Computed values

[r2SCAN meta-GGA] rutile tin dioxide [P42/mnm, #136], Au at the Sn position, charge +1: minimum principal value of the onsite force-constant tensor Φii of the gold atom = 37.6 eV/Å², intermediate principal on-site spring constant k_mid of gold = 40.9 eV/Å², on-site spring constant k_max of gold in the direction of greatest stiffness = 52.1 eV/Å²
[r2SCAN meta-GGA] indium phosphide (InP), Au at the In position, charge -2: direction-independent on-site spring constant k of gold = 4.0 eV/Å²